DFT results

surface dissociation step SiClF* + * → SiF* + Cl* on Co/Si-terminated CoSi(100) by optB88-vdW//rev-vdW-DF2 (remark: not checked against measurements) => Δ_rE for separately adsorbed species 0.19 eV
RuAl (CsCl structure) Σ3 (112)[1-10] STGB containing W substituted for Al, 2.29 solute atoms/nm² by PBEsol + Landauer transport (remark: the same calculation in r2SCAN missed its lab check on pure metals' clean boundaries; may not be converged) => RA_doped − RA_clean 0.155 fΩ m², area-specific resistance 0.777 fΩ m², electron reflection coefficient R (mean) 51.5 %, ballistic Landauer conductance per unit area 0.6629 ×10¹⁵ S/m²